Simulation summary

| crystal | space group | system | method | remark | result |
|---|---|---|---|---|---|
| NaBaIrH6 | F-43m | Cd substitutional on Ir (CdIr), 1 in 4 | BLYP | - | net spin moment of the cell 1 μB; largest spin moment on one atom 0.133 μB |
| Co2AgSn4 | R-3m | (10-11)-oriented surface, 3.6 Å film | r²SCAN | - | work function 4.33 eV |
| Ta4SnC2As | P-6m2 | (11-20)-oriented surface, 4.9 Å film | HISS | - | density of states within about 0.2 eV of the Fermi level 0.363 states/eV per atom |
| Y2MnAsO8 | I-4m2 | (1 0 0)-oriented surface, 7.1 Å film | r2SCAN+rVV10 | - | ionization potential 6.40 eV |
| MgSc5N6 | C2/m | - | HISS | - | computed band gap 0.00 eV |
| Sc3Zr2Co2 | - | (001) film, about 15 Å thick (on the ordered crystal's own axes), with Lu for the outermost Sc | PBEsol | - | work function 2.72 eV |
| LaAg4Sn | F-43m | - | PET-MAD-S 1.6 (machine-learned potential) | - | bulk modulus 74 GPa |
| GdFe2B2 | I4/mmm | (1 0 1)-oriented surface, 6.7 Å film | PBEsol | - | net magnetic moment 1.95 μB per atom |
| Ti3Au4Al | I4/mmm | (1 0 0)-oriented surface, 11.0 Å film | PBEsol | - | density of states within about 0.2 eV of the Fermi level 0.940 states/eV per atom; spin polarisation near the Fermi level 5.86 %; largest spin moment on one atom 0.868 μB |
| magnesium metasilicate post-perovskite | Cmcm | Re substitutional on Mg (ReMg), 25% Re | r2SCAN+D3(BJ) | - | net spin moment of the cell 1 μB; largest spin moment on one atom 0.539 μB |
| Ga2In6Sb5PAs2 | Cm | - | vdW-DF | doubtful: it includes the strain energy of another functional's geometry | formation energy -0.12 eV per atom |
| perovskite calcium metaplumbate | - | (0 0 1)-oriented surface, 8.5 Å film | r²SCAN | - | computed band gap 0.99 eV |